First-principles data

When the gas-phase conversion of Ti(CH<sub>3</sub>)Cl<sub>3</sub> to Ti(SiCl<sub>3</sub>)Cl<sub>3</sub> via silylation by SiHCl<sub>3</sub> with release of CH<sub>4</sub> is calculated with transition-state theory with Eckart tunneling on CCSD(T)//ωB97X-D3(BJ) (remark: not checked against measurements; its basis overbinds saddles with such heavy atoms, so the barrier is probably too low), the log10(k<sub>∞</sub>/cm³ molecule⁻¹ s⁻¹) at 100 °C is -32.0, the log10(k<sub>∞</sub>/cm³ molecule⁻¹ s⁻¹) at 200 °C is -28.5, the log10(k<sub>∞</sub>/cm³ molecule⁻¹ s⁻¹) at 300 °C is -26.3 and the log10(k<sub>∞</sub>/cm³ molecule⁻¹ s⁻¹) at 400 °C is -24.7.
We ran PBEsol on r2SCAN+rVV10 geometries on a free-standing TiO<sub>2</sub>(110) thin film (rutile, P42/mnm, 6 cation layers) (2×1 cell, bare, 2 Lu_Ti + 1 V_O per 38 Å² cell, dopants in the second cation layer) (remark: the same calculation in r2SCAN+rVV10 missed its lab check) and found that its energy change on moving Lu from the film's middle to the site, negative if favorable is -0.486 eV per Lu.
We ran HSE on an As vacancy in the interfacial region between HfO<sub>2</sub> and the Ga-terminated GaAs(001) substrate (interface 1, upper (001) surface of GaAs, cation-terminated, adjoining HfO<sub>2</sub>: site 4.7 Å within GaAs, bonded to 4 Ga) (remark: one site in one model; a metastable level; not converged with the cell's size; this method missed its lab check; includes rebonding) and found that its defect level above the GaAs VBM for a change of charge from 0 to -1 with atoms frozen in the initial-state geometry is 1.17 eV, its lattice relaxation energy following the vertical 0 → -1 transition is 0.49 eV, its defect level above the GaAs VBM for a change of charge from -1 to 0 with atoms frozen in the initial-state geometry is 0.22 eV, its lattice relaxation energy following the vertical -1 → 0 transition is 0.46 eV and its mass-weighted distortion ΔQ (0/-1) is 7.8 amu^½ Å.
When Ta_Hf at the (111) CTB with a cation twin plane in hafnium(III) nitride (HfN) [Fm-3m] is calculated with PBEsol on r2SCAN geometries (remark: not checked against measurements; the reference site may not be converged), the segregation energy at the site closest to the fault plane (negative = bound) is -0.138 eV.
When a regular Hf-O bond near the interface of monoclinic HfO2(001) on amorphous SiO2 (0.1 Å into the monoclinic HfO2 from interface 2, total charge 0, reaction: among the atoms of Hf-O + H2, a step that breaks Si-O and H-H and forms Si-H, Si-O and O-H) is calculated with RPBE (remark: one path at one site in one model; a more direct path may be much lower; not checked against measurements), the energy at the top of the minimum-energy path relative to the unreacted neutral site and isolated H<sub>2</sub> is 2.42 eV.
We ran HSE06 on r2SCAN geometries on an O atom (bonded to 2 Ga and 1 Zn; 2.86 Å from the defect) at interstitial H (charge +1; as a hydroxyl; nearest metals Zn at 2.4 Å, Ga at 2.4 Å, Ga at 2.6 Å, Zn at 2.6 Å and Ga at 2.8 Å) in amorphous Ga-Zn oxide (Ga:Zn = 2:1) (remark: such values missed their lab check; a learned potential made the glass; includes a lasting rearrangement of the glass) and found that its electric quadrupole coupling constant C_Q of the O-17 nucleus is 5.68 MHz.
When Ni<sub>La</sub> in hexagonal lanthanum(III) oxide [P-3m1] (total magnetic moment 1 μB for q = -2 and 0 μB for q = -3) is calculated with r²SCAN (remark: it has rearranged away from the named sites; this method missed its lab check), the (2-/3-) defect level above the top of the valence band is 3.40 eV and the (2-/3-) defect level below the bottom of the conduction band is 0.82 eV.
When an O atom (of a hydroxyl; neighbours Ga at 2.08 Å (which has 6 O), In at 2.14 Å (5 O), Ga at 2.16 Å (5 O); H at 0.992 Å; 0.99 Å from the defect) at interstitial H (charge +1; as a hydroxyl; nearest metals In at 2.6 Å, Ga at 2.6 Å, Ga at 2.7 Å, In at 2.9 Å and In at 2.9 Å) in In-Ga-O in the amorphous phase (In:Ga at. ratio 3:1) (1 eV broadening, energies calibrated against the measured ZnO peak) is calculated with LAK with a full core hole on r2SCAN geometries (remark: such values missed their lab check; a learned potential made the glass), the O K-edge onset energy (σ = 0.25 Mb) is 533.91 eV, the center of gravity of the O K-edge absorption from 528 to 548 eV is 539.56 eV, the E<sub>peak</sub> (O K-edge XAS, peak 1 of 2) is 537.3 eV and the O K-edge absorption peak energy (2nd of 2 peaks) is 540.1 eV.
We ran optB88-vdW on rev-vdW-DF2 geometries on an ordered monolayer of the phosphonic acid C8H19O3P (R-PO(OH)2 → RPO3* + H2, R = octyl) on uncoated RuAl(110) substrate (remark: not checked against measurements; r2SCAN+rVV10's magnetism here may be an artefact; a small difference, which magnifies errors; at one density or more, the molecules pull a cation off the surface, and may etch it) and found that its reaction energy ΔE<sub>r</sub> per molecule inserted into the monolayer (from 3.19 to 3.99 molecules/nm², negative if downhill) is 0.6 eV.
We ran GGA-PBEsol on Si atom adsorption on the (0001) surface of elemental ruthenium (Ru) [P6<sub>3</sub>/mmc] (unreconstructed, with the A step (close-packed, with a square microfacet), on the vicinal (01-19) surface with terraces 10.5 Å wide on average, between A and B steps in turn, one Si per 8.1 Å of step, with Si at the step, in an hcp hollow, bonded to 1 Ru of the terrace and 2 Ru of the step's edge) (remark: not checked against measurements; on a coarse k-mesh; may be a saddle) and found that its E − E(most stable step site) is 1.37 eV.
We ran r²SCAN on Nb<sub>Si</sub> in cobalt disilicide (CoSi<sub>2</sub>) [Fm-3m] (rich limits from the elemental reference phases or the onset of spontaneous vacancy formation, neglecting secondary compound phases) (remark: not checked against measurements) and found that its Nb impurity formation energy in the Co-rich limit, referenced to bulk Nb is -0.04 eV and its Nb impurity formation energy in the Si-rich limit, referenced to bulk Nb is 0.58 eV.
We ran RPBE on r2SCAN geometries on rhodium diffusion by exchange with a vacancy in tantalum(IV) carbide (TaC) [Fm-3m] (substituting for Ta, as a complex with a vacant Ta site) (remark: the same calculation in r2SCAN missed its lab check) and found that its extrinsic diffusion activation energy (fixed vacancy concentration) is 4.11 eV.